Computed values

r2SCAN+rVV10 predicts that a-Si31Ba8.9Y2.5O23N34.5 (remark: a learned potential made the glass; this method failed its lab check; its conductivities tend to be low) has an Allen–Feldman κ at 600 K of 0.891 W/(m·K).